Computed values

DFT (PBE) predicts that TaSTe (001) [F-43m] (thickness t = 16.0 Å) has a surface energy per unit area of 0.24 J/m^2.
PBE+D3 gives a sheet of MgSbSe3 [R-3] (number of layers: 2) a VBM depth below vacuum of 5.99 eV.
DFT (PBE) predicts that a neutral O vacancy (site 3 of 4) in Re2MoO9 [Cmmm] (24-atom cell) (remark: doubtful) has a DOS within ~0.4 eV of E_F of 0.385 states/eV per atom.
mBJ predicts that B substituting for C in 2H-SiC [P63mc] (1 in 18) has a computed largest energy gap near the Fermi level of 2.896 eV and a computed E_LUMO − E_HOMO of 0.000 eV. Experimentally, undoped SiC (2H, P63mc) has a band gap of 3.2 eV.
PBE+D3(BJ) gives a sheet of Fe2AsI [P4mm] (4 layers) a net magnetic moment μ of 1.18 μB per atom.
TPSS gives V_Ti⁰ (3-fold site) in Ti8C5 [R-3m] (26-site supercell) a DOS within ~0.4 eV of E_F of 0.610 states/eV per atom.
DFT (PBE) predicts that PdPtCd4MgZn [Fmm2] has a density of 9.512 g cm⁻³, a mean nearest-neighbor separation of 2.835 Å, a lattice parameter a of 6.145 Å, a unit-cell edge length b of 9.304 Å, a lattice constant c of 20.54 Å and an avg. distance from Zn to its 12 NNs of 2.951 Å.
MACE-MPA-0 (machine-learned potential) gives Ti2Nb2CoRu3 [Fmmm] a Hill-averaged shear modulus G_H of 48.17 GPa, a VRH-averaged elastic modulus E of 133.9 GPa and a highest zone-center phonon frequency of the computed cell of 239.1 1/cm.
DFT (PBEsol) gives ordered Ba0.2Sr0.8O (010) [Immm] (thickness t = 5.2 Å) a VBM depth below vacuum of 3.39 eV.
EAM (force field) predicts that Co2Cu3 [Immm] has a K_0 of 131 GPa.
r2SCAN meta-GGA predicts that IrCu3Al8 [C222] has a DOS within ~0.4 eV of E_F of 0.345 states/eV per atom.
r2SCAN meta-GGA gives TaW (010) [P2/m] (thickness t = 15.9 Å) a workfunction of 4.81 eV.